{"formula": "the reaction cyclo[C(CHC)CH(O)CCHCHCH]* → cyclo[C(CHC)CCHCHCCH(O)]* + H* on Ru(10-15)", "xc": "rev-vdW-DF2", "remark": "this method missed its lab check", "activation energy from the adsorbed reactant [eV]": 0.72}
{"formula": "reaction MoCp(CO)2(NO)* → Mo(cyclo[CCHCHCHCH])(CO)2(NO)* + H* on Mo(110) precovered with 1.1 (Cp) per nm²", "case": "1.75 nm² surface supercell", "xc": "r2SCAN+rVV10//rev-vdW-DF2", "remark": "the same calculation in rev-vdW-DF2 missed its lab check on clean surfaces' barriers; it may split as it lands; the barrier may be too high, as the path starts above the reactants' lowest state", "activation energy from the adsorbed reactant [eV]": 2.25}
{"formula": "reaction Rh(cod)(Cp)* → Rh(cyclo[CCHCHCHCH])(cod)* + H* on Rh(111) precovered with 10.2 H per nm²", "case": "1.57 nm² cell, cod: 1,5-cyclooctadiene", "xc": "RPBE//rev-vdW-DF2", "remark": "the barrier may be too high, as the path starts above the reactants' lowest state; the reactant is unbound in this method, so this means little", "activation energy from the adsorbed reactant [eV]": 0.51}
{"formula": "the reaction Ir(EtCp)* → Ir* + (EtCp)* on Ir(211)", "xc": "r2SCAN+rVV10//rev-vdW-DF2", "remark": "the same calculation in rev-vdW-DF2 missed its lab check; the saddle has no imaginary mode on a rigid slab; the barrier may be too low, as DFT didn't follow the whole path; a much lower path may exist", "activation energy from the adsorbed reactant [eV]": 1.49}
{"formula": "dissociation of adsorbed AlFI2 into AlI2* and F* on Al-terminated Al3Ti(110)", "xc": "RPBE//rev-vdW-DF2", "activation energy from the adsorbed reactant [eV]": 0.46, "apparent activation energy relative to the gas-phase reactant [eV]": -1.03}
{"formula": "splitting of chemisorbed SiBr2Cl2 into adsorbed SiBr2Cl and a chlorine adatom on Si-terminated C54-type TiSi2(111)", "xc": "RPBE//rev-vdW-DF2", "remark": "the reactant is unbound in this method, so this means little", "activation energy from the adsorbed reactant [eV]": 0.82}
{"formula": "the reaction CHNH2* → CNH2* + H* on Si-terminated TiSi(210) (axes b < c < a)", "xc": "r2SCAN+rVV10//rev-vdW-DF2", "remark": "the same calculation in rev-vdW-DF2 missed its lab check", "activation energy from the adsorbed reactant [eV]": 1.03}
{"formula": "dissociation of Mo(CO)3* into Mo(CO)2* and CO* on Mo/N-terminated β-Mo2N(001)", "xc": "rev-vdW-DF2", "remark": "this method missed its lab check; the saddle has no imaginary mode on a rigid slab", "activation energy from the adsorbed reactant [eV]": 0.27}
{"formula": "the reaction OSiO* → SiO* + O* on Si-terminated tetragonal MoSi2(112)", "xc": "r2SCAN+rVV10//rev-vdW-DF2", "remark": "the same calculation in rev-vdW-DF2 missed its lab check; the surface itself rearranges", "activation energy from the adsorbed reactant [eV]": 1.30}
{"formula": "cyclo[CH2CH2CH2CH2CH2CH]* → cyclo[CH2CH2CH2CH2CHCH]* + H* on the Al-terminated (100) surface of RuAl", "xc": "r2SCAN+rVV10//rev-vdW-DF2", "remark": "the same calculation in rev-vdW-DF2 missed its lab check", "activation energy from the adsorbed reactant [eV]": 1.27}
{"formula": "the reaction Ru(chd)(CO)2* → Ru(chd)(CO)* + CO* on Ru/Si-terminated CsCl-type RuSi(110)", "case": "chd: 1,3-cyclohexadiene", "xc": "RPBE//rev-vdW-DF2", "activation energy from the adsorbed reactant [eV]": 0.11}
{"formula": "Co(CH2CHCH2)(ads) → Co(CH2CHCH)(ads) + H(ads) on CoAl(110) with mixed Al/Co termination", "xc": "RPBE//rev-vdW-DF2", "remark": "the program warned about an electronic state", "activation energy from the adsorbed reactant [eV]": 0.75}